DFT results

the reaction of adsorbed cyclo[C(C(C)(CH3))CHCHC(CH3)CHCH] with adsorbed O to adsorbed cyclo[C(C(C)(CH3))CHCHC(CH2)CHCH] and OH on Ru(0001) was studied in harmonic transition-state theory on r2SCAN+rVV10//rev-vdW-DF2 (remark: the same calculation in rev-vdW-DF2 missed its lab check on barriers), where its log10(kf/s⁻¹) at 200 °C, per site at unit coverages equals -4.1, its log10(kf/s⁻¹) at 300 °C, per site at unit coverages equals -1.1, its log10(kf/s⁻¹) at 400 °C, per site at unit coverages equals 1.0 and its 300 °C reverse rate constant per site at unit coverages, log10(k/s⁻¹) equals 2.1. CCHCHCHC(C)CC* dissociation into CCHCHCHCC* and C2* on Mo(321) was studied in harmonic transition-state theory on rev-vdW-DF2 (remark: this method missed its lab check on barriers), where its lg(k_fwd/s⁻¹) at 200 °C equals 9.9, its lg(k_fwd/s⁻¹) at 300 °C equals 10.5, its lg(k_fwd/s⁻¹) at 400 °C equals 10.9 and its 300 °C reverse rate constant per site at unit coverages, log10(k/s⁻¹) equals 3.0.